DFT results

orthorhombic In3 N2 Zr7 in No. 65; r²SCAN; nitrogen 2p occupation number per atom 4.0; occupied N 2p band centre relative to E_F -5.17 eV